First-principles data

## monolayer GaSe-type InTe on a polar monolayer of α-In2Se3-type Ga2Se3, √3×√3 on 2×2 cells, rotated by 30°, the polar layer strained to fit, the polar layer's dipole away from GaSe-type InTe, which lies on its sixfold side
rev-vdW-DF2 results
remark: not checked against measurements
electrostatic potential step (vacuum above minus below): -0.987 V

## monolayer GaSe-type AlTe on a polar monolayer of α-In2Se3-type In2S3, 1×1 on 1×1 cells, the polar layer strained to fit, the polar layer's dipole towards GaSe-type AlTe, which lies on its fourfold side
HSE06-D3(BJ) on r2SCAN+rVV10 geometries results
remark: not checked against measurements
electrostatic potential step (vacuum above minus below): 1.676 V